Computed values

At the ωB97M-V//ωB97X-D3(BJ) level, gaseous P(NEt2)(OH) (name: (diethylamido)(hydroxo)phosphorus) (remark: not checked against measurements) shows an adiabatic ionization energy of 5.70 eV. According to ωB97M-V//ωB97X-D3(BJ), gaseous WF5(thf) (name: pentafluoro(tetrahydrofuran)tungsten) (remark: not checked against measurements) has an adiabatic ionization energy of 7.78 eV. According to ωB97M-V//ωB97X-D3(BJ), gaseous NbF4(py) (name: tetrafluoro(pyridine)niobium) (remark: not checked against measurements) has an adiabatic ionization energy of 6.83 eV. At the PBE0-D3(BJ)//ωB97X-D3(BJ) level, gaseous PtCp2 (name: bis(cyclopentadienyl)platinum) shows an adiabatic ionization energy of 5.90 eV. According to ωB97M-V//ωB97X-D3(BJ), gaseous AsMe(OtBu) (name: (tert-butoxo)(methyl)arsenic) (remark: not checked against measurements) has an adiabatic ionization energy of 6.98 eV. According to r2SCAN-D4//ωB97X-D3(BJ), gaseous CrO2H(NMe2) (name: (dimethylamido)hydridodioxochromium) (remark: not checked against measurements; the double hybrid and the other functionals disagree) has an adiabatic ionization energy (the cation is rearranged) of 7.16 eV, a vertical electron affinity of 1.04 eV, an adiabatic electron affinity of 1.75 eV and an anion vertical detachment energy of 2.42 eV. According to ωB97M-V//ωB97X-D3(BJ), gaseous LaH(iPr) (name: hydrido(isopropyl)lanthanum) (remark: not checked against measurements) has an adiabatic ionization energy of 4.87 eV.